ωB97X-D3(BJ) predicts that gaseous Hf(SH)4⁺ (doublet, cation of: tetrakis(sulfanyl)hafnium) has a center-to-ligand d_min(Hf–S) of 2.370 Å, a maximum centre-to-ligand Hf–S distance of 2.475 Å, a smallest S–Hf–S bond angle of 73 ° and a θ_max(S–Hf–S) of 120 °.
PBE0-D3(BJ) predicts that gaseous [Hf(SMe)4]2 has a r_min(Hf–S), centre to ligand of 2.399 Å, a maximum centre–ligand Hf–S bond distance of 2.801 Å, an intrinsic atomic orbital (IAO) charge of the central Hf atom of 0.90 e, a central-atom Hf charge from Bader charge analysis of 2.20 e and a distance between the two central atoms of 3.489 Å.